crystal; symmetry; functional; remark; result
GaSb-based alloy (AlSb fraction: 10%, dopant: Cd, doping level: 10^19/cm³, growth temp.: 525 °C, anion share: 0.45); -; r²SCAN; an upper limit; compensating charge density (log10 of the value in cm⁻³) 12
NdCrO4 (neodymium chromate(V)); I41/amd, #141; PBEsol; -; formation energy -2.62 eV atom⁻¹
CsIn3Br4; Pmmn, #59; r²SCAN+rVV10; -; magnetization M 0.00 μB per atom
Rh2Ir2Be3; I4/mmm; r2SCAN; -; magnetization M 0.00 μB per atom